crystal	space group	theory	net spin moment [μ_B/atom]
cubic HfIr2Zn intermetallic	Fm-3m	DFT (r2SCAN)	0.00
Li3Sc5S8	R-3m	DFT (r2SCAN)	0.00
tetragonal La5GeTe4	I4/m	r2SCAN+rVV10	0.00
tetragonal Ca8Mg intermetallic	I4/mmm	DFT (r2SCAN)	0.00